First-principles data

The initial uptake of tetrakis(dimethylamido)hafnium after the inhibitor butylphosphonic acid (100 Pa; a full layer wherever it stays) on bare Ru(0001) surface relative to amorphous HfO2 with 6.7 OH nm⁻² (precursor partial pressure 10 Pa) was studied in transition-state theory on optB88-vdW//r2SCAN+rVV10 (no better than guessing on published processes) (remark: r2SCAN+rVV10 missed its lab check on sticking probabilities; first steps on ideal surfaces, not a film's selectivity; one patch of a glass that a learned potential made; this approach missed its lab check on selectivity; uptake on HfO2 is rough; uptake on Ru(0001) may be too low), where its log10 of the uptake rate on Ru(0001) over that on HfO2 (150 °C) equals -64.4 and its log10 of the uptake rate on Ru(0001) over that on HfO2 (250 °C) equals -51.9.